DFT results

- monoclinic Sm$_2$HgO$_4$ (C2/m, no. 12): an optimally tuned hybrid (PBE-based) (remark: 4f levels left out) offset of the lowest direct gap above the band gap, calculated with the optimally tuned hybrid 0.08 eV, tuned SR EXX fraction 21.6 %, Wannier spread Ω of the orbital used for tuning 1.62 Å²
- (110) orthorhombic Ti$_3$Ni$_4$Si$_4$ surface (Immm, no. 71), without spin polarization: r²SCAN workfunction 4.0 eV
- Mg2ZnSe2S (Cmc21): r²SCAN+rVV10 ECS flatness 1.038, percentage of total facet area from the dominant form in the equilibrium morphology 23 %, mean surface energy of the equilibrium morphology 0.66 J/m2, formation energy of a 5 nm nanoparticle -1.161 eV/atom
- rhombohedral Ti$_5$N$_4$ (R$\bar{3}$m, no. 166): r²SCAN ΔH$_f$ -1.8 eV/atom
- cubic Ca$_3$SbBr$_3$ (Pm$\bar{3}$m, no. 221): r²SCAN+rVV10 calculated density 3.58 g/cm³, formation energy ΔE$_{cp}$ relative to the most competing phases -6 meV/atom, cohesive energy per atom 3.91 eV/atom
- cubic Zr$_3$TiCu$_2$ (Fd$\bar{3}$m, no. 227): r²SCAN volume 18 Å3/atom
- α-sodium aluminate: r²SCAN+rVV10 calculated E$_g$ 5.9 eV
- Ni2NbIn (Fm-3m): r²SCAN volume 14 Å3/atom
- trigonal CaCu$_2$S$_2$ (P$\bar{3}$m1, no. 164): the study of doping limits (r²SCAN+rVV10, against HSE06's band edges) E$_{CBM}$ − E$_{pin}$ for n-type doping 1.577 eV, p-type pinning level E$_{pin}$ − E$_{VBM}$ -0.55 eV
- orthorhombic LiCaSb (Pnma, no. 62): G₀W₀@r²SCAN (with r²SCAN's spin-orbit coupling added) calculated G0W0+SOC direct band gap 1.57 eV, lowest direct bandgap relative to the fundamental bandgap (one-shot GW with spin-orbit interaction) 0.00 eV
- ScMoO4 (P-1): r²SCAN mean surface energy of the equilibrium morphology 0.97 J/m2, percentage of total facet area from the dominant form in the equilibrium morphology 23 %, ECS flatness 1.05, elongation ratio of the Wulff shape 1.332, Wulff crystal sphericity 0.89, formation energy of a 5 nm nanoparticle -2.715 eV/atom
- monoclinic Gd$_{12}$Ta$_3$SbO$_{28}$ (C2/m, no. 12): r²SCAN volume 14 Å3/atom
- cubic MgHf$_3$N (Pm$\bar{3}$m, no. 221): r²SCAN volume 18 Å3/atom
- triclinic BiInS$_2$ (P$\bar{1}$, no. 2): r²SCAN bulk elastic modulus 23 GPa
- tetragonal BiSc$_2$O$_2$ (I4/mmm, no. 139): r²SCAN elongation ratio of the Wulff shape 1, ECS flatness 1.12, percentage of total facet area from the dominant form in the equilibrium morphology 41 %, mean surface energy of the equilibrium morphology 0.83 J/m2, formation energy of a 5 nm nanoparticle -2.661 eV/atom, Wulff crystal sphericity 0.93
- InGaO2 (R32): HSE06 calculated E$_g$ 1.4 eV
- Ca2Fe7O11 (C2/m): HSE06, on the structure from r²SCAN, of the electrons alone, at long wavelengths n$_{max}$ − n$_{min}$ 2.027, n 3.196
- monoclinic Ag$_2$Al$_2$SeS$_3$ (C2, no. 5), Cd replacing Al: r²SCAN, against HSE06's band edges donor level below the CBM 2.64 eV, acceptor charge transition level referenced to the VBM 0.30 eV, energy separation between the deepest defect level and the nearest band edge 0.30 eV
- SrTe3O8 (P42/m): r²SCAN r2SCAN electronic dielectric constant 4.71
- (101) triclinic K$_2$GeSe$_3$ surface (P$\bar{1}$, no. 2): RPBE (remark: relaxed again to a c axis 8% longer than its try's) E$_{ads}$(C) from RPBE 4.46 eV
- BaRu2Sb2 (I4/mmm), (001) surface: RPBE E$_{ads}$(O) from RPBE 0.28 eV
- orthorhombic Cu$_2$MgSiSe$_3$S (Pmn2$_1$, no. 31): r²SCAN+rVV10 mean surface energy of the equilibrium morphology 0.50 J/m2, percentage of total facet area from the dominant form in the equilibrium morphology 38 %, ECS flatness 1.491, formation energy of a 5 nm nanoparticle -0.592 eV/atom
- hexagonal Gd$_2$Ru$_3$Al (P6$_3$/mmc, no. 194): r²SCAN largest atomic magnetic moment 7.26 μB, magnetic polarization J 1.31 T, magnitude of the spin polarisation of the Fermi-level density of states 8 %, energy advantage of parallel spin alignment over the best alternative arrangement -56 meV per magnetic atom
- orthorhombic Ag$_2$SiTeS$_2$ (Imm2, no. 44), neutral Ag monovacancy, Ag-rich: r²SCAN+rVV10 formation energy E$_f$ 0.5 eV